Simulation summary

Calculations on the (010) surface of CsCl2 in C2/m (9.4 Å film) with DFT-PBEsol yield an ionization potential of 5.9 eV. With DFT-PBEsol, we obtain for an isolated sheet of SiAs2 (silicon diarsenide) an ionization potential of 5.1 eV. With HISS, we obtain for the (010) face of PdSnS in Pca21 (film 12.2 angstroms in thickness) (remark: doubtful: the k-points may have missed a band edge, or a crossing of bands) an ionization potential of 4.1 eV. With DFT-HSE06, we obtain for an isolated sheet of CaGe2As2 in R-3m (2L) an ionization potential of 3.9 eV. Calculations on the (100) face of HfAsP in P4/nmm (film 3.6 angstroms in thickness) with DFT-PBEsol yield an ionization potential of 4.9 eV. With DFT (LDA), we obtain for the (010) surface of HgGeSe in P21/m (5.9 Å film) an ionization potential of 5.0 eV. With DFT-r2SCAN, we obtain for the (100) face of FrGaP in Immm (film 7.7 angstroms in thickness) an ionization potential of 2.6 eV. With rev-vdW-DF2, we obtain for an isolated sheet of ZrGeSSe3 in Cmc21 (1-layer) an ionization potential of 5.3 eV. Calculations on an isolated sheet of PbSnS2 in P21/c (3L) with r²SCAN+rVV10 yield an ionization potential of 4.6 eV. With optB86b-vdW, we obtain for the (010) face of InSb3Se6 in P21/m (film 8.2 angstroms in thickness) an ionization potential of 5.2 eV. Calculations on an isolated sheet of CdI2-type cobalt(II) bromide (2L) with rVV10 yield an ionization potential of 6.2 eV. Calculations on the (100) surface of Si2GeSn in P2/m (13.3 Å film, hydrogen-capped) with DFT-HSE06 yield an ionization potential of 4.5 eV.